DFT results

hcp Nb; RPBE; density of states within about 0.2 eV of the Fermi level: 1.435 states/eV per atom; mean Fermi velocity: 4.726 10⁵ m/s
Be4CuZn (F-43m); r2SCAN+D3(BJ); density of states within about 0.2 eV of the Fermi level: 0.147 states/eV per atom
V8CN (#123), at p = 9 GPa; DFT (r2SCAN); density of states within about 0.2 eV of the Fermi level: 1.151 states/eV per atom
rock-salt LaP (Fm-3m); PW91+SOC (remark: doubtful); density of states within about 0.2 eV of the Fermi level: 0.085 states/eV per atom
CdSnSbBi (#25), biaxial ε_∥ = -3%, (100) plane; DFT (r2SCAN); density of states within about 0.2 eV of the Fermi level: 0.417 states/eV per atom; mean Fermi velocity: 7.245 10⁵ m/s
Ti3ZrSi4 (#6), -3.6% uniaxial deformation along [100]; DFT (LDA); density of states within about 0.2 eV of the Fermi level: 0.278 states/eV per atom; energy relative to the unstrained cell: 18.25 meV/atom; uniaxial stress, positive in tension: -10.84 GPa
CuPt-ordered Ga2AsSb; revPBE+D3(BJ) (remark: doubtful); density of states within about 0.2 eV of the Fermi level: 0.020 states/eV per atom
Sr2N (R-3m), +1.6% uniaxial strain along [0001]; DFT (PBEsol); density of states within about 0.2 eV of the Fermi level: 0.312 states/eV per atom; mean Fermi velocity: 4.767 10⁵ m/s; energy relative to the unstrained cell: 0.938 meV/atom; uniaxial stress, positive in tension: 0.680 GPa
Sn8AuPd (#21), biaxial ε_∥ = -1.5%, (100) plane; DFT (r2SCAN) (remark: doubtful); density of states within about 0.2 eV of the Fermi level: 0.385 states/eV per atom; energy relative to the unstrained cell: 3.166 meV/atom
Zr3HfCN3 (#38); DFT (r2SCAN); density of states within about 0.2 eV of the Fermi level: 0.258 states/eV per atom
SnZrS4 (#65), at the lattice parameters of VSnS4; DFT (r2SCAN); density of states within about 0.2 eV of the Fermi level: 0.059 states/eV per atom
Ru3YSi2 (#191), biaxial ε_∥ = -3%, (0001) plane; DFT (PBEsol) (remark: doubtful: the k-mesh, or the interpolation on it, may be too coarse); density of states within about 0.2 eV of the Fermi level: 0.913 states/eV per atom
WZrSnTe6 (#156); rev-vdW-DF2; density of states within about 0.2 eV of the Fermi level: 0.544 states/eV per atom
alpha-Co (#194), at p = 6 GPa; DFT (r2SCAN); density of states within about 0.2 eV of the Fermi level: 0.759 states/eV per atom; mean Fermi velocity: 3.678 10⁵ m/s; spin polarisation near the Fermi level: -68.34 %; largest spin moment on one atom: 1.754 μB [observed: Co (P63/mmc) at ambient pressure: ordered moment 1.72 μB (for Co, 0 K, neutron diffraction)]
Ni2Cu3 (#123); revTPSS (remark: doubtful); density of states within about 0.2 eV of the Fermi level: 0.923 states/eV per atom
Zn2MgSe3 (#71); PBE+D3 (remark: doubtful); density of states within about 0.2 eV of the Fermi level: 0.108 states/eV per atom
SnGe (#166), +2.25% uniaxial deformation along [11-20]; PBE+SOC; density of states within about 0.2 eV of the Fermi level: 0.049 states/eV per atom
RbC8 (#191); r2SCAN+D4; density of states within about 0.2 eV of the Fermi level: 0.228 states/eV per atom
CdSn2CuO4 (#6); revTPSS; density of states within about 0.2 eV of the Fermi level: 0.144 states/eV per atom
Ni3Co3FeMn (#99), biaxial ε_∥ = +2.25%, (001) plane; DFT (PBEsol); density of states within about 0.2 eV of the Fermi level: 1.166 states/eV per atom; spin polarisation near the Fermi level: -3.90 %; largest spin moment on one atom: 2.658 μB; energy relative to the unstrained cell: 7.722 meV/atom; mean in-plane stress, positive in tension: 5.142 GPa
MoVLa2N4 (#187); WC; density of states within about 0.2 eV of the Fermi level: 0.369 states/eV per atom
TaVTe8 (P422), +3.6% biaxial strain in the (110) plane; SCAN; density of states within about 0.2 eV of the Fermi level: 0.237 states/eV per atom; spin polarisation near the Fermi level: -27.30 %; largest spin moment on one atom: 1.696 μB
NbTaCN (#6), biaxial ε_∥ = +2%, (001) plane; DFT (PBE); density of states within about 0.2 eV of the Fermi level: 0.560 states/eV per atom
Ni2CoFe (#166), biaxial ε_∥ = -1.5%, (0001) plane; DFT (PBEsol); density of states within about 0.2 eV of the Fermi level: 1.004 states/eV per atom; mean Fermi velocity: 3.217 10⁵ m/s; spin polarisation near the Fermi level: -61.18 %; largest spin moment on one atom: 2.345 μB; energy relative to the unstrained cell: 8.208 meV/atom; mean in-plane stress, positive in tension: -7.779 GPa
VTaCN (#160); DFT (PBEsol); density of states within about 0.2 eV of the Fermi level: 0.417 states/eV per atom; mean Fermi velocity: 4.705 10⁵ m/s
Fe2Co3Cu3 (P4mm), +3.6% biaxial strain in the (001) plane; DFT (r2SCAN); density of states within about 0.2 eV of the Fermi level: 0.688 states/eV per atom; spin polarisation near the Fermi level: -57.77 %; largest spin moment on one atom: 3.021 μB
TiN, +0.75% uniaxial deformation along [111]; DFT (PBEsol); density of states within about 0.2 eV of the Fermi level: 0.406 states/eV per atom; mean Fermi velocity: 7.261 10⁵ m/s; energy relative to the unstrained cell: 0.683 meV/atom; uniaxial stress, positive in tension: 3.238 GPa
Pb5AgLa (#123), biaxial ε_∥ = -0.75%, (001) plane; DFT (PBEsol); density of states within about 0.2 eV of the Fermi level: 0.458 states/eV per atom; mean in-plane stress, positive in tension: -0.281 GPa
Al6NbTi (#65), -1.5% uniaxial deformation along [100]; DFT (r2SCAN); density of states within about 0.2 eV of the Fermi level: 0.283 states/eV per atom; energy relative to the unstrained cell: 3.524 meV/atom; uniaxial stress, positive in tension: -4.929 GPa
NiFeMn (#107), +0.75% uniaxial deformation along [001]; DFT (PBEsol) (remark: not the ground state); density of states within about 0.2 eV of the Fermi level: 1.431 states/eV per atom; mean Fermi velocity: 2.212 10⁵ m/s; spin polarisation near the Fermi level: 46.20 %; largest spin moment on one atom: 2.257 μB
WTiSe3Te, sheet, -0.75% biaxial strain in its plane; DFT (PBE); density of states within about 0.2 eV of the Fermi level: 0.553 states/eV per atom; energy relative to the unstrained cell: 1.474 meV/atom; mean in-plane stress, positive in tension: -0.844 N/m
ReSTe (#160), at p = 2 GPa; DFT (r2SCAN); density of states within about 0.2 eV of the Fermi level: 0.689 states/eV per atom; mean Fermi velocity: 3.516 10⁵ m/s